First-principles data

| formula | symmetry | case | functional | remark | electron-wind parameter K = ρZ_wind for I ∥ jump vector, counted negative when the wind drives the atom along the electron flow [μΩ-cm] |
|---|---|---|---|---|---|
| Mo3Si | Pm-3n | jump of one host Mo atom into a neighboring Mo vacancy, 2.44 Å jump with fractional vector 0, 0, 0.5 | PBEsol + a wind-force scattering model | the same calculation in r2SCAN missed its lab check; the calculated sign isn't robust; its sign is often wrong in transition metals | 34 |
| cubic Ir | Fm-3m | exchange of a solute Mn atom with a neighboring Ir vacancy, migration path of 2.72 Å, initial-to-final site vector (0, 0.5, 0.5) in crystal coordinates | r²SCAN + a wind-force scattering model | this method missed its lab check; its sign is often wrong in transition metals | 25 |
| tetragonal Ta2Si | I4/mcm | migration of a lattice Ta atom into a neighboring V_Ta site, migration path of 2.94 Å, initial-to-final site vector (-0.17, 0.17, 0.5) in crystal coordinates | PBEsol + a wind-force scattering model | the same calculation in r2SCAN missed its lab check; the calculated sign isn't robust; its sign is often wrong in transition metals | 21 |
| hexagonal Ru | P63/mmc | exchange of a solute Zr atom with a neighboring Ru vacancy, migration path of 2.64 Å, initial-to-final site vector (0.33, 0.67, 0.5) in crystal coordinates | RPBE + a wind-force scattering model | the same calculation in r2SCAN missed its lab check; its sign is often wrong in transition metals | 79 |
| Nb | Im-3m | jump of one solute Ru atom into a neighboring Nb vacancy, 2.86 Å jump with fractional vector 0.5, 0.5, 0.5 | PBEsol + a wind-force scattering model | the same calculation in r2SCAN missed its lab check; its sign is often wrong in transition metals | 93 |
| monoclinic AlCu | C2/m | migration of a lattice Cu atom into a neighboring V_Cu site, Cu(2a) → Cu(4i) jump, d = 2.54 Å, fractional displacement (0.11, 0, -0.23), 4i site with nearest neighbor Al at 2.49 Å, β = 125° | r²SCAN + a wind-force scattering model | this method missed its lab check | -112 |
| Al | Fm-3m | jump of one solute Sb atom into a neighboring Al vacancy, 2.83 Å jump with fractional vector 0, 0.5, 0.5 | r²SCAN + a wind-force scattering model | this method missed its lab check | -309 |
| Al3Ta | I4/mmm | jump of one host Ta atom into a neighboring Ta vacancy, 3.84 Å jump with fractional vector 0, -1, 0, D022 structure | r²SCAN + a wind-force scattering model | this method missed its lab check; the scattering model may not suit this case; may be far off, as the crystal has few carriers; another atom leaves its site on the way; its sign is often wrong in transition metals | -530 |
| cubic Ta | Im-3m | exchange of a solute Re atom with a neighboring Ta vacancy, migration path of 2.86 Å, initial-to-final site vector (0.5, 0.5, 0.5) in crystal coordinates | RPBE + a wind-force scattering model | the same calculation in r2SCAN missed its lab check; its sign is often wrong in transition metals | 104 |
| WSi2 | I4/mmm | jump of one host Si atom into a neighboring Si vacancy, 2.58 Å jump with fractional vector 0, 0, 0.33 | PBEsol + a wind-force scattering model | the same calculation in r2SCAN missed its lab check; the scattering model may not suit this case; its sign is often wrong in transition metals | 51 |
| hexagonal VSi2 | P6222 | migration of a lattice Si atom into a neighboring V_Si site, migration path of 2.65 Å, initial-to-final site vector (0.33, -0.35, 0) in crystal coordinates | r²SCAN + a wind-force scattering model | this method missed its lab check; the calculated sign isn't robust; its sign is often wrong in transition metals | -17 |
| Nb3Al | Pm-3n | jump of one host Nb atom into a neighboring Nb vacancy, 3.18 Å jump with fractional vector -0.25, 0.5, -0.25 | RPBE + a wind-force scattering model | the same calculation in r2SCAN missed its lab check; the lattice has imaginary phonons in one or more functionals; its sign is often wrong in transition metals | -51 |
| Cu | Fm-3m | jump of one solute Zn atom into a neighboring Cu vacancy, 2.53 Å jump with fractional vector 0, 0.5, 0.5 | r²SCAN + a wind-force scattering model | this method missed its lab check | -70 |
| cubic Rh | Fm-3m | exchange of a solute Pt atom with a neighboring Rh vacancy, migration path of 2.69 Å, initial-to-final site vector (0, 0.5, 0.5) in crystal coordinates | RPBE + a wind-force scattering model | the same calculation in r2SCAN missed its lab check; the calculated sign isn't robust; its sign is often wrong in transition metals | -17 |
| cubic Mo | Im-3m | exchange of a solute Ti atom with a neighboring Mo vacancy, migration path of 2.73 Å, initial-to-final site vector (0.5, 0.5, 0.5) in crystal coordinates | RPBE + a wind-force scattering model | the same calculation in r2SCAN missed its lab check; its sign is often wrong in transition metals | 66 |
| tetragonal NbAl3 | I4/mmm | migration of a lattice Nb atom into a neighboring V_Nb site, D0_22 structure, jump vector (-1, 0, 0) in fractional coordinates, jump length 3.83 Å | PBEsol + a wind-force scattering model | the same calculation in r2SCAN missed its lab check; the scattering model may not suit this case; may be far off, as the crystal has few carriers; another atom leaves its site on the way; its sign is often wrong in transition metals | -225 |